Calculated properties

Q: What does r2SCAN+rVV10 give for Cu2TiBr6 (R-3, no. 148)?
A: The polycrystalline shear modulus in the Voigt-Reuss-Hill approximation is 10.56 GPa, the isotropic Young's modulus in the Voigt–Reuss–Hill (VRH) scheme is 27.29 GPa, the C11 is 48.93 GPa, the C12 is 23.99 GPa and the C13 is 7.07 GPa.

Q: What does DFT (r2SCAN) give for TiSiC2 (R3m, no. 160)?
A: The volume per atom is 11.7 Å^3/atom.

Task: estimate the DFT-PBEsol result for Ta4NbCN4 (P3m1).
Answer: intrinsic resistivity at 300 K 22.0 μΩ·cm

Task: estimate the v2-sregTM result for In2Al3N5 (R3m, no. 160).
Answer: calculated E_gap 1.08 eV

Q: What does SevenNet-l3i5 (machine-learned potential) give for TaRuFeZn (F-43m, no. 216)?
A: The bulk modulus B is 230 GPa.

Task: estimate the DD-RSH-CAM result for BaZnAsF (P4/nmm, no. 129) (in the unit cell of SrZnAsF).
Answer: calculated E_gap 1.42 eV

Task: estimate the r2SCANh result for Sr2OIBr (Ima2) (-1.5% biaxial strain in the (100) plane).
Answer: volume per atom 29.5 Å^3/atom

Task: estimate the SevenNet-l3i5 (machine-learned potential) result for Ag5Pd (R32, no. 155).
Answer: enthalpy of formation -0.03 eV atom⁻¹

Q: What does DFT (r2SCAN) give for Sn5Pb4Si3 (P3m1, no. 156) (in the unit cell of Sn5Ge4Si3) (remark: without LO-TO splitting)?
A: The highest optical phonon frequency at Γ is 399 cm-1.

Q: What does hybrid DFT (HSE06) give for LaTiAs (P4/nmm, no. 129)?
A: The bulk modulus B is 74 GPa.

Task: estimate the DFT (LDA) result for Al2Ga2SbAs3 (Pmm2) (+0.75% biaxial strain in the (001) plane).
Answer: total energy per atom referenced to zero strain 0.847 meV atom⁻¹ and mean in-plane stress (negative in compression) 0.786 GPa

Task: estimate the DFT (r2SCAN) result for SnSi6C (P3m1, no. 156) (at 15 GPa) (remark: without LO-TO splitting).
Answer: highest optical phonon frequency at Γ 648 cm-1

Q: What does optB86b-vdW give for SrMgZn2H7F (Amm2) (remark: doubtful: it includes the strain energy of another functional's geometry)?
A: The energy of mixing ΔE_mix (reference states: SrMgZn2F8 and SrMgZn2H8, both in space group Cmmm) is -13.56 meV atom⁻¹.

Q: What does BLYP give for CsLi2VO4 (I-42m) (remark: doubtful: it includes the strain energy of another functional's geometry)?
A: The enthalpy of formation is -2.31 eV atom⁻¹.

Q: What does SevenNet-l3i5 (machine-learned potential) give for Mg4ZnCdO6 (C2/m, no. 12)?
A: The polycrystalline shear modulus in the Voigt-Reuss-Hill approximation is 76.55 GPa, the isotropic Young's modulus in the Voigt–Reuss–Hill (VRH) scheme is 196.9 GPa, the highest phonon frequency at q = 0 for the cell used in the calculation is 541.6 cm-1, the energy of mixing ΔE_mix (reference states: Mg2CdO3 and Mg2ZnO3, both in space group Immm) is 5.109 meV atom⁻¹, the VRH Poisson's ratio is 0.286 and the isotropic aggregate VP is 7.216 km s⁻¹.

Q: What does r2SCAN+rVV10 give for Ga3B4P7 (I-4m2, no. 119)?
A: The effective mass of electrons is 0.34 m_e.